Relaxed structures from a DFT study of the gas-phase protolysis ReCl5 + (CH3)3CNH2 → Re((CH3)3CNH)Cl4 + HCl

They can include metastable forms and fragments. Learned potentials proposed many of the starting structures.

A free molecule (4 C, 4 Cl, 10 H, 1 N and 1 Re atoms, triplet), relaxed in ωB97X-D3(BJ):
20
pbc="F F F"
Re 0.244 -2.277 0.805
C 0.665 0.469 -1.539
H 0.925 1.46 -1.941
H 1.591 -0.1 -1.394
H 0.043 -0.054 -2.281
C -0.099 0.639 -0.224
C -1.391 1.429 -0.47
H -1.148 2.434 -0.843
H -2.022 0.931 -1.224
H -1.97 1.544 0.461
C 0.74 1.334 0.851
H 1.003 2.347 0.51
H 0.169 1.421 1.789
H 1.667 0.786 1.054
N -0.545 -0.699 0.274
H -1.559 -0.765 0.336
Cl 0.513 -3.757 -0.859
Cl -1.893 -3.104 1.163
Cl 0.628 -2.396 3.012
Cl 2.437 -1.641 0.52

The reactants' complex (4 C, 5 Cl, 11 H, 1 N and 1 Re atoms, triplet), relaxed in ωB97X-D3(BJ):
22
pbc="F F F"
Re 2.056 1.207 -1.03
Cl 1.604 2.491 0.842
Cl 3.09 -0.293 0.314
Cl 3.763 2.5 -1.58
Cl 2.416 -0.154 -2.878
Cl 0.369 2.271 -2.103
C -1.563 0.85 0.337
H -2.05 0.987 -0.641
H -0.956 1.738 0.552
H -2.351 0.774 1.101
C -0.718 -0.423 0.359
C -1.595 -1.643 0.046
H -1 -2.571 0.037
H -2.379 -1.753 0.811
H -2.091 -1.538 -0.933
C -0.023 -0.608 1.707
H 0.599 -1.517 1.713
H -0.783 -0.711 2.495
H 0.615 0.252 1.95
N 0.321 -0.345 -0.727
H -0.155 -0.289 -1.625
H 0.833 -1.225 -0.748

The reactants' complex (4 C, 5 Cl, 11 H, 1 N and 1 Re atoms, triplet), relaxed in ωB97X-V:
22
pbc="F F F"
Re 2.021 1.168 -1.033
Cl 1.598 2.481 0.834
Cl 3.084 -0.308 0.33
Cl 3.746 2.447 -1.615
Cl 2.368 -0.205 -2.881
Cl 0.347 2.273 -2.104
C -1.57 0.857 0.349
H -2.052 1 -0.633
H -0.982 1.756 0.584
H -2.365 0.755 1.105
C -0.705 -0.404 0.364
C -1.563 -1.632 0.022
H -0.956 -2.554 0.008
H -2.355 -1.762 0.776
H -2.049 -1.519 -0.962
C -0.027 -0.602 1.72
H 0.601 -1.509 1.725
H -0.802 -0.724 2.494
H 0.6 0.259 1.991
N 0.348 -0.31 -0.719
H -0.137 -0.267 -1.616
H 0.85 -1.199 -0.738
